First-principles data

unsupported (110) nanosheet comprising 8 cationic layers of orthorhombic Pca21-Hf0.5Zr0.5O2, polar axis c, Hf and Zr in alternate planes, with 3 × (O replaced by NH) on each face per 37 Å² cell
functional: r2SCAN+rVV10
remark: not checked against measurements
expansion (+) or contraction (−) of the 1–2 cation layer spacing relative to bulk (numbering starts at the outermost layer, both faces averaged): -5.8 %
expansion (+) or contraction (−) of the 2–3 cation layer spacing relative to bulk (numbering starts at the outermost layer, both faces averaged): -0.8 %
expansion (+) or contraction (−) of the 3–4 cation layer spacing relative to bulk (numbering starts at the outermost layer, both faces averaged): 2.3 %
expansion (+) or contraction (−) of the 4–5 cation layer spacing relative to bulk (numbering starts at the outermost layer, both faces averaged): -0.9 %

unsupported (011) nanosheet comprising 8 cationic layers of orthorhombic Pca21-HfO2, polar axis c, with 1 × (3 O replaced by 2 N) on each face per 37 Å² cell
functional: r2SCAN+rVV10
remark: not checked against measurements
(d_1,2 − d_bulk)/d_bulk for cation planes numbered from the +P face: -23.0 %
(d_2,3 − d_bulk)/d_bulk for cation planes numbered from the +P face: 7.0 %
(d_3,4 − d_bulk)/d_bulk for cation planes numbered from the +P face: 9.2 %
(d_4,5 − d_bulk)/d_bulk for cation planes numbered from the +P face: -8.8 %
(d_5,6 − d_bulk)/d_bulk for cation planes numbered from the +P face: 5.9 %
(d_6,7 − d_bulk)/d_bulk for cation planes numbered from the +P face: -4.1 %